r2SCAN+rVV10 run on bare Ru(0001), band of the antisymmetric N-C stretch of CH3 bonded to N (mixed with the rock of CH3 bonded to N; the higher in wavenumber of 2 such; 4 modes per cell) at the reacting site after the step Hf(NMe2)4 → Hf(NMe2)3* + NMe2*, 1.0 nm² cell (remark: the product may have lower forms) finished: average length of the stretching bonds = 1.457 angstrom, k∥ (Cartesian, interatomic, along the bond) = 19.1 eV/Å², weight of the assigned motion in the band = 60 %
r2SCAN-D4//ωB97X-D3(BJ) run on the gas-phase ligand exchange RuHF4 + BH3 → RuH2F3 + BH2F (remark: not checked against measurements; a species has a lower, rearranged form; a species is a high-lying doublet, not what would really form) finished: enthalpy change from reactants to products at 298 K = -16.7 kJ/mol
r²SCAN run on amorphous indium gallium zinc oxide with an atomic ratio of In:Ga:Zn = 5:1:6, O atom (bonded to 1 In, 1 Ga and 2 Zn; 2.98 Å from the defect) at an O vacancy (charge 0; the missing O was bonded to 4 Zn; nearest metals Zn at 1.6 Å, Zn at 1.6 Å, Zn at 1.7 Å, Zn at 2.1 Å and Ga at 3.5 Å) (remark: not checked against measurements; a learned potential made the glass; with the core hole its sign may differ) finished: initial-state ΔBE(O 1s) vs. the O mean in the defect-free film = 0.16 eV, initial-state contribution to the O 1s binding energy shift, referenced to the same atom with no defect present = -0.29 eV
r²SCAN run on wurtzite GaN (P63mc), Fe on Ga's site next to a vacancy of Ga, net spin 3 μB at charge +1 and 2 μB at charge 0 (remark: the spin is unsure; may be a broken-symmetry spin state) finished: configuration coordinate displacement ΔQ for the +1/0 transition = 1.22 amu^½ Å, maximum displacement of any atom between the q = +1 and q = 0 geometries = 0.09 angstrom
RPBE//rev-vdW-DF2 run on bond scission in (CH3)2NNH2* to give N(CH3)2* and NH2* on Rh(111) with a pre-existing CH2CHCH2 adlayer of density 3.0 nm⁻², 1.01 nm² cell (remark: any barrier to entering the layer is left out) finished: transition-state energy relative to the gas-phase reactant = 1.44 eV
r2SCAN on HSE06 geometries run on monoclinic HfO2 (P21/c), Al on Hf's site next to interstitial Li, charge +1, spin 1/2, about C1 symmetry, nucleus: O with 3 Hf at 2.09 to 2.17 Å and 1 O at 2.17 Å, 2.17 Å from the atom with the most spin (remark: in a test radical the isotropic part was over 25% off the all-electron value) finished: isotropic ¹⁷O hyperfine constant A_iso = -89.9 MHz, anisotropic ¹⁷O hyperfine coupling constant b (A∥ = a + 2b) = -71.6 MHz
DD-RSH-CAM run on tetragonal magnesium zinc selenide (MgZnSe2) (P-4m2, tetragonal), indium at the zinc position, an ordered alloy (remark: a lower state may be missing; a charge may not be stable; this method missed its lab check on levels) finished: luminescence band width at 300 K for capture of a hole by the defect with charge 0 = 0.41 eV
transition-state theory on rev-vdW-DF2//r2SCAN+rVV10 run on bare Cu(111) surface, reaction H2O → OH* + H* (dissociative adsorption), 0.88 nm² cell (remark: r2SCAN+rVV10 missed its lab check on barriers) finished: log10 r (r in s⁻¹ per free site), from the gas phase at 1 Torr and 100 °C = -7.8, log10 r (r in s⁻¹ per free site), from the gas phase at 1 Torr and 200 °C = -5.5, log10 r (r in s⁻¹ per free site), from the gas phase at 1 Torr and 300 °C = -3.9, log10 r (r in s⁻¹ per free site), from the gas phase at 1 Torr and 400 °C = -2.8, log10(k/s⁻¹) from the adsorbed state at 100 °C = -1.5, log10(k/s⁻¹) from the adsorbed state at 200 °C = 1.4
rev-vdW-DF2//r2SCAN+rVV10 run on α-AlF3(11-20), reaction Al(Me2amd)2* + F* + H(Me2amd)(g) → Al(Me2amd)3* + HF(g) (Me2amd = N,N'-dimethylacetamidinate) at a top Al atom (originally bonded to 5 F), 1.39 nm² cell (remark: not checked against measurements; a state may be metastable) finished: reaction energy of the ligand's uptake = 1.66 eV
HSE06 ΔSCF run on a-SiO2/a-InGaZnO4 stack (model 2), added F atom (bonded to 1 Ga at 2.12 Å, 1 Zn at 2.14 Å and 1 In at 2.20 Å; 3.5 Å into the amorphous InGaZnO4 from the interface) at an O vacancy with added F (charge +1; 3.5 Å into the amorphous InGaZnO4 from the interface) in a stack (remark: atoms' shifts narrowly missed their lab check; one small model of the interface) finished: F 1s peak position (binding energy, amorphous InGaZnO4 VBM at zero, calibrated to one experimental peak) = 683.51 eV
optB88-vdW//rev-vdW-DF2 run on N2H4* dissociation to 2 NH2* on the Mo(321) surface covered with 9.0 CO per nm², 1.11 nm² cell (remark: the same calculation in rev-vdW-DF2 missed its lab check on clean surfaces' barriers; the layer has a lower arrangement that the search missed; counts from the reactant's rearranged layer; the search may have missed a lower arrangement of the layer; any barrier to entering the layer is left out) finished: transition-state energy relative to the gas-phase reactant = -1.97 eV
r²SCAN run on CuAu-I ordered InGaAs2, zinc–vacancy defect pair (Zn_Ga–V_As), In and Ga in alternate (001) planes (the real alloy is mostly random), charge +2 finished: As Bader charge averaged over 2 atoms located 2.9 Å from the center of the defect = -0.71 e, net Bader charge of one arsenic atom located 3.1 Å from the centre of the defect = -0.71 e, In Bader charge averaged over 2 atoms located 3.9 Å from the center of the defect = 0.66 e, net Bader charge of one gallium atom located 4.0 Å from the centre of the defect = 0.62 e, net Bader charge of one gallium atom located 4.3 Å from the centre of the defect = 0.69 e, net Bader charge of one indium atom located 4.3 Å from the centre of the defect = 0.72 e
PBEsol on r2SCAN+rVV10 geometries run on a shorted capacitor of polar (Pca21) ZrO2 (001) between Mo(110) electrodes, 8 cation planes thick, bcc Mo strained to fit the film, abrupt single-domain model, polarization counted from cubic fluorite, with 1/2 O removed for each outermost cation at its top interface, at the bottom electrode (remark: the same calculation in r2SCAN+rVV10 missed its lab check; includes any change in the interface's bonding) finished: ΔΦB for electrons (P away from electrode − P toward electrode) = -0.02 eV
optB88-vdW on rev-vdW-DF2 geometries run on pristine Al(111), ordered monolayer of the phosphonic acid C6H7O3P (R-PO(OH)2 → RPO3H* + ½ H2, R = phenyl), 4.84 molecules per nm², 2 per cell (remark: this kind of calculation missed its lab check; such changes were mostly too negative; noisy by about 0.05 eV; a thicker slab binds a little more weakly) finished: work function shift relative to the uncoated surface = -1.95 eV
HSE06-D3(BJ) on r2SCAN+rVV10 geometries run on bilayer of α-In2Se3-type In2S3 (fourfold side up) on α-In2Se3-type In2S3 (fourfold side down) midway between AbBcA BaCcB and AbBcA CbAaC stacking, under a vertical pressure of 2 GPa, sites lettered from the bottom, anions in capitals (remark: not checked against measurements; a layer's own planes slip at some shifts, so it may keep its form only by symmetry; sensitive to the layer spacing, which this method didn't relax) finished: energy (enthalpy) relative to AbBcA BaCcB stacking = 52.87 meV per unit cell
HSE06+D3(BJ)//r2SCAN+rVV10 run on a single Ti adatom on monolayer h-BN under 3% of biaxial tension (remark: the same calculation in r2SCAN+rVV10 missed its lab check on metal adatoms) finished: adsorption energy referenced to the isolated gas-phase atom (negative if bound) = -0.807 eV
DD-RSH-CAM run on gallium antimonide (GaSb), barium at the gallium position (remark: an unsure finite-size correction; not converged with the cell's size; a charge may not be stable; unreliable, as a larger cell changes the relaxation energy greatly; this method missed its lab check on levels) finished: structural relaxation energy after a defect of charge 0 captures an electron = 0.31 eV, average vibrational quantum for electron capture by a centre of charge 0 = 13 meV
r2SCAN+rVV10 run on hydroxylated monoclinic ZrO2(-111), with 4.5 bridging OH per nm², C atom (bonded to 3 H and Al; C-Al 1.99 Å) of intact adsorbed AlMe2Cl, coverage 0.75 per nm² (remark: partly dissociated, with a bond stretched by over 18%; a bond of the surface opens) finished: shortest C-H bond distance = 1.09 angstrom, length of the longest carbon–hydrogen bond = 1.10 angstrom, perpendicular height above the outermost heavy atom of the adsorbate-free substrate = 1.7 angstrom
LC-ωPBE-D3(BJ)/SMD//B3LYP-D4 run on the aqueous cleavage of the Si-O bond of SiF3-OHf(OH)3 (a cluster model of a silicate of Hf) by HF, 3 further explicit waters, etchant at 1 mol/L, associative path (remark: this method missed its lab check; the metal has fewer neighbors than in many solids, so may react far more easily than its film; the metal may hold too few waters; forms with a further bridge, which can be much lower, were left out) finished: ΔG‡(25 °C, largest rise from reactants or any earlier minimum) = 39.6 kJ/mol, log10 of the reaction rate per bond in 1/s from the Eyring equation at 25 °C with 1 M etchant = 5.9
r2SCAN+rVV10 run on an adatom of Cu on free-standing monolayer 1T-PtSe2 (remark: at one charge the adatom has sunk in, nearly as a split interstitial; such values missed their lab check) finished: (0/-1) acceptor level above the valence band = 1.35 eV, (0/-1) acceptor level below the conduction band = 0.23 eV, CTL (0/-1) w.r.t. vacuum = -4.60 eV
HSE06 run on rutile SnO2 (P42/mnm), Zn on Sn's site next to a vacancy of O, charge +1, spin 1/2, about Cs symmetry, nucleus: Sn with 6 O at 2.04 to 2.08 Å, 4.77 Å from the atom with the most spin, mean of 2 alike finished: integrated spin magnetization in the atom's Voronoi volume = 0.000 electrons
HSE06 run on indium phosphide (InP), nitrogen–phosphorus defect pair (N_P–P_In), charge +1, spin 1/2, about C3v symmetry, nucleus: N with 3 In at 2.21 Å, part of the defect and with the most spin (remark: this charge is never the stable one) finished: local p-channel spin population (PAW-sphere projection) = 0.561 electrons
optB88-vdW//rev-vdW-DF2 run on the reaction SiHCl3* → SiHCl2* + Cl* on Ni/Si-terminated NiSi(111) precovered with 8.6 CO per nm², 1.16 nm² cell (remark: not checked against measurements; the surface itself rearranges; the layer rearranges into a higher form than its reference, and a lower one may exist) finished: ΔE of reaction with adsorbates at infinite separation = -0.05 eV
r2SCAN+rVV10 run on β-Si3N4(0001) covered with NH2 (6.0 nm⁻²) and NH (6.0 nm⁻²), band of the rock of NH2 bonded to Si (mixed with the antisymmetric Si-N stretch of NH bonded to two Si; 4 modes per cell) at the reacting site before the step N-H* + HfCl4 → N-HfCl3* + HCl, 1.5 nm² cell (remark: such values missed their lab check in r2SCAN+rVV10; less sure, as it couples to atoms that were held) finished: intensity-weighted average harmonic wavenumber = 889 cm⁻¹, harmonic vibrational frequency upon H-to-D isotopic substitution = 718 cm⁻¹
RPBE run on •Si≡O3 defect near the interface of SiO2 on Si-strained Si0.75Ge0.25(001), 3.6 Å into the amorphous SiO2 from interface 2, total charge 0, reaction: Si• + NH3 → Si-NH2 + H (remark: one path at one site in one model; the bonds that change differ from those named; an end point may not be fully relaxed; the products have a lower arrangement; not checked against measurements) finished: barrier height for the reverse reaction = 0.02 eV
r2SCAN on r2SCAN+rVV10 geometries run on amorphous Y2O3, reaction Y-O + H2 → Y-H + H-O of one molecule with one Y-O bond, at one 2.28 Å bond picked for a low product, with the attacked Y bonded to 6 O, and the leaving O to 4 Y at angles of 89°, 100° and 134° to the bond (remark: barely checked against measurements; a learned potential made the glass; other bonds change too; probably about 0.2 eV too low, to judge by coupled cluster on molecules; the search is unsure in glasses with a metal; the attacked bond doesn't fully break) finished: ETS (vs. free gas + empty glass) = 0.69 eV, reaction barrier measured from the molecule's most stable state beside the bond = 0.32 eV
transition-state theory with Eckart tunneling on ωB97M-V//ωB97X-D3(BJ) run on O + Si(OCH3)4 → OH + Si(OCH2)(OCH3)3 (abstraction, gas phase) finished: log10 of the fraction of collisions leading to reaction at 100 °C (high-pressure limit) = -3.5, log10 of the fraction of collisions leading to reaction at 200 °C (high-pressure limit) = -3.3, log10 of the fraction of collisions leading to reaction at 300 °C (high-pressure limit) = -3.2, log10 of the fraction of collisions leading to reaction at 400 °C (high-pressure limit) = -3.0
HSE06 ΔSCF on r2SCAN+rVV10 geometries run on hydroxylated wurtzite ZnO(0001), with 5.6 bridging OH per nm², F atom (bonded to Cl) of intact adsorbed ClF3, coverage 0.92 per nm² (remark: its lab check passed, but had no case like this; the slab has an unscreened polarization field; partly dissociated, with a bond stretched by over 18%; the slab's own field lowers the top's lines by roughly 0.2 eV against the substrate's; at best metastable, as a reacted form is lower; a bond of the surface opens; less sure, as electrons probably drifted into a level that the hole pulls down) finished: binding energy Eb of the fluorine 1s level with respect to the vacuum level of the surface without adsorbates (calibrated to one measured line) = 688.50 eV
TASK on r2SCAN+rVV10 geometries run on HfS2, P-3m1 phase, with 1.04% of S replaced by As (3.1 × 10^20 cm^-3), bulk layered crystal, periodic array of neutral dopants, at the undoped r2SCAN+rVV10 lattice, no spin-orbit coupling (remark: not checked against measurements) finished: As share of the CB edge = 0.1 %, CB edge exchange splitting (minority spin minus majority spin) = 0.004 eV
rev-vdW-DF2 run on ZrCp(NMe2)3 adsorbed on bare TiN(111), ending in Ti, coverage 0.68 per nm², reacted: split into ZrC11H21N3 (on Ti) and 2 × H (on Ti), 3 C-H bonds opened and 1 Zr-H bond formed (remark: the same calculation in r2SCAN+rVV10 missed its lab check; other products may be lower) finished: reactive chemisorption energy, gas-phase reference (negative = exothermic) = -7.31 eV
r²SCAN run on interstitial Rh in organosilicate glass (SiCOH) with CH2 making up a quarter of the inter-silicon bridges, charge 0, mean over cells (remark: the glass is a bond-switching model) finished: Bader charge on the rhodium (Rh) atom before migration = -0.01 e, net magnetic moment (spin) before the hop = 1 Bohr magnetons, NN distance of Rh (initial state, IS, of the migration path) = 1.86 angstrom, network deformation energy of the glass in the initial configuration of the diffusion hop = 4.11 eV
HSE06 on r2SCAN geometries run on amorphous ternary oxide containing gallium and zinc in a mole ratio of 1 to 2, Ga atom (bonded to 4 O; 3.89 Å from the defect) at an O vacancy holding two H (charge 0; as two H on metals; the missing O was bonded to 1 Ga and 3 Zn; nearest metals Ga at 1.7 Å, Zn at 2.2 Å, Zn at 2.4 Å, Zn at 2.5 Å and Zn at 3.3 Å) (remark: such values missed their lab check; a learned potential made the glass; includes a lasting rearrangement of the glass) finished: ⁷¹Ga NMR quadrupolar coupling parameter C_Q = 15.2 MHz